According to HSE06 hybrid DFT, rock-salt HoN has an intrinsic conductivity normalised by the relaxation time τ at 600 K of 0.0018 ×10¹⁸ per Ω m s and an intrinsic conductivity normalised by the relaxation time τ at 900 K of 0.059 ×10¹⁸ per Ω m s.